Simulation summary

According to PBE, beta-HgS (on the lattice of CdS) has a polycrystalline shear modulus in the Voigt-Reuss-Hill approximation of 14.37 GPa, an isotropic Young's modulus in the Voigt–Reuss–Hill (VRH) scheme of 39.86 GPa, a second-order elastic constant C11 of 68.78 GPa, a second-order elastic constant C12 of 54.20 GPa, a second-order elastic constant C44 of 22.57 GPa and a Poisson's ratio (Hill) of 0.388. Experiment gives unstrained HgS (cubic, F-43m) a C44 of 26.4 GPa. Experiment gives unstrained HgS (β, F-43m) a C11 of 81.3 GPa (300 K) and a C12 of 62.2 GPa (300 K).